Computed values

## wurtzite-type Al0.67Sc0.33N(0001) capacitor with Ti-terminated TiN(111) electrodes at zero bias, 8 cation planes thick, ordered alloy with zigzag chains of the rarer cation, rock-salt TiN strained to fit the film, abrupt single-domain model, polarized from bottom to top, with one N vacancy in the layer of cation plane 4 from the bottom, one per 55 Å², neutral cell, planes counted from the interface that the polarization points away from
r2SCAN+rVV10 results
remark: not checked against measurements; the electrode is strained by up to 5.6%
defect-induced band shift in cation layer 7 with respect to the Fermi level: -0.25 eV
defect-induced band shift in cation layer 8 with respect to the Fermi level: -0.12 eV

## a shorted capacitor of wurtzite Al0.67Sc0.33N (0001) between W(110) electrodes, 8 cation planes thick, ordered alloy with zigzag chains of the rarer cation, bcc W strained to fit the film, abrupt single-domain model, polarized from bottom to top, with one N moved from the film's outermost layer into the electrode at the bottom interface, one per 83 Å², neutral cell, planes counted from the interface that the polarization points away from
r2SCAN+rVV10 results
remark: not checked against measurements
defect-induced band shift in cation layer 7 with respect to the Fermi level: 0.02 eV
defect-induced band shift in cation layer 8 with respect to the Fermi level: 0.01 eV

## ferroelectric o-phase (Pca21) HfO2 (001) layer between two grounded Ir (110) contacts, 8 cation planes thick, fcc Ir strained to fit the film, abrupt single-domain model, polarization counted from cubic fluorite, polarized from bottom to top, with one O moved from the film's outermost layer into the electrode at the top interface, one per 79 Å², neutral cell, planes counted from the interface that the polarization points away from
r2SCAN+rVV10 results
remark: not checked against measurements; an electrode reconstructed; the defect may be spread over several sites
defect-induced band shift in cation layer 7 with respect to the Fermi level: -0.03 eV
defect-induced band shift in cation layer 8 with respect to the Fermi level: 0.01 eV

## wurtzite AlN(0001) film sandwiched between two W(110) electrodes under short-circuit boundary conditions, 8 cation planes thick, bcc W strained to fit the film, abrupt single-domain model, polarized from bottom to top, with one N vacancy in the layer of cation plane 2 from the bottom, one per 42 Å², neutral cell, planes counted from the interface that the polarization points away from
r2SCAN+rVV10 results
remark: not checked against measurements
defect-induced band shift in cation layer 7 with respect to the Fermi level: -0.07 eV
defect-induced band shift in cation layer 8 with respect to the Fermi level: -0.03 eV